Computed values

Ga vacancy near the Al2O3/Ga-terminated GaAs(001) interface, d = 6.1 Å from interface 1 on the GaAs side, upper GaAs (001) face with cation termination contacting Al2O3, 4×As coordination | r²SCAN (remark: one site in one model; one charge is only metastable; the defect moves or rebonds away from this site; not converged with the cell's size; a broken-symmetry spin state; the same calculation in HSE06 missed its lab check) | 0/-1 trap level above the GaAs valence band edge -0.13 eV